Calculated properties

Compound; System; Theory; Valence band maximum below the vacuum level [eV]
CsHSe; slab cut parallel to the (100) plane, thickness: approx. 10 Å, indexing: ordered cell; DFT-r2SCAN; 4.21